DFT results

Calculations on In2CN2O2 in P63/mmc, No. 194 with DFT-r2SCAN (remark: without LO-TO splitting) yield a highest optical phonon frequency at Γ of 2227 cm-1.
Calculations on indium aluminum nitride (In2AlN3) in P3m1, No. 156 ((0001) in-plane biaxial strain of -3%) with DFT-PBEsol (remark: without LO-TO splitting) yield a highest optical phonon frequency at Γ of 762 cm-1.